Simulation summary

CaPd2Y in P4/mmm was studied in DFT-HSE06, where its cell volume per atom equals 22 A^3/atom.
Within r²SCAN+D3(BJ), GeI4Si3Te4 in P1 (-1.5% biaxial strain in the (010) plane) is found to have a total energy per atom referenced to zero strain of 1.467 meV/atom and an avg. in-plane stress (+ = tension) of -0.449 GPa.
PVZr in I4/mmm was studied in DFT-HSE06 (remark: without LO-TO splitting), where its highest phonon wavenumber at q = 0 (without LO–TO splitting) equals 393 cm^-1.
SiTi6Zn in Pm-3 was studied in DFT-PBEsol (remark: without LO-TO splitting), where its highest phonon wavenumber at q = 0 (without LO–TO splitting) equals 331 cm^-1.